Simulation summary

ordered V<sub>2</sub>In<sub>0.5</sub>Al<sub>0.5</sub>C in P-6m2 (at 9 GPa) was studied in DFT-r2SCAN, where its volumetric strain equals -4.511 %.
ordered InAs<sub>0.375</sub>Sb<sub>0.625</sub> in C222 (-2.4% uniaxial strain along [100], other dimensions held) was studied in DFT-r2SCAN (remark: doubtful), where its E(ε) − E(0) equals 4.492 meV/atom.
Within DFT-r2SCAN, ordered Hf<sub>0.25</sub>Ti<sub>0.75</sub>O<sub>2</sub> in Cm (-1% biaxial strain in the (100) plane) is found to have an E(ε) − E(0) of 2.335 meV/atom and a ⟨σ<sub>∥</sub>⟩ (tension positive) of -2.950 GPa.
ordered In<sub>0.375</sub>Ga<sub>0.5</sub>Al<sub>0.125</sub>P in Pm was studied in DFT-r2SCAN, where its photon energy at which the absorption coefficient reaches 10 μm⁻¹ equals 2.808 eV, its reflectance R at λ = 589 nm equals 30.32 %, its index of refraction at 589 nm equals 3.450, its extinction coefficient at 589 nm equals 0.058, its index of refraction at 193 nm equals 1.423 and its extinction coefficient at 193 nm equals 2.808.
Within GLLB-SC, S in P21/c is found to have a hole effective mass (harmonic mean over directions) of 1.776 m_0.
Within DFT (LDA), Mn2Co3Au3 in Pmmm is found to have a net magnetic moment μ of 1.37 μB per atom.
AgCd2AlSe4 in Pmm2 was studied in SCAN+rVV10 (remark: doubtful: it includes the strain energy of another functional's geometry), where its relative energy E<sub>rel</sub> (reference: I-42m ordering) equals 60.76 meV/atom.
Within DFT-r2SCAN, the Fe-Pt-Ag compound FePt<sub>6</sub>Ag in I4/mmm is found to have an average DOS within approximately ±0.4 eV of the Fermi level of 0.885 states/eV per atom and a largest on-site spin moment of 3.516 Bohr magnetons.
Within DFT-HSE06, Na2GeN2 in C2/m is found to have a computed E<sub>g</sub> of 1.51 eV.
Within DFT (LDA), cubic Laves phase Ru<sub>2</sub>Np is found to have an average DOS within approximately ±0.2 eV of the Fermi level of 2.508 states/eV per atom, a spin polarization around the Fermi energy of 48.70 % and a largest on-site spin moment of 2.850 Bohr magnetons.
Within DFT-PBEsol, NbRu4Al3 in P4/mmm (remark: without LO-TO splitting) is found to have a highest-frequency Γ mode without LO–TO splitting of 362 cm^-1.
Yb<sub>4</sub>SiSe<sub>3</sub> in P2/c was studied in DFT-r2SCAN (remark: doubtful: the average over energy may be far from the value at the Fermi level itself, and can even change the other way), where its average DOS within approximately ±0.4 eV of the Fermi level equals 6.003 states/eV per atom.